Simulation summary

With DFT (r2SCAN), we obtain for niobium oxide (Nb₁₆O) [P4/mmm] (no spin) a mass per unit volume of 8.41 g/cm^3, a crystal binding energy relative to isolated atoms of 6.46 eV/atom and an electronic DOS g(EF) of 1.134 per eV per atom. Calculations on Ca₂AlO₃Cl [P4/nmm] with r2SCAN+U ΔSCF, scaled to measurement yield an estimated energy of the first Ce³⁺ 4f–5d absorption band of 3.50 eV. Calculations on a neutral nitrogen vacancy (V(N)) in potassium titanium nitride (KTi₄N₅) [R-3m] with DFT (r2SCAN) yield a net magnetic moment of the vacancy supercell relative to the pristine supercell of 0.00 Bohr magnetons. With the study of adsorption in HSE06 (starting from r2SCAN's structures), we obtain for the (10-11) surface of Ag12HgS6 [R-3] a CO adsorption energy (HSE06) of -0.22 eV.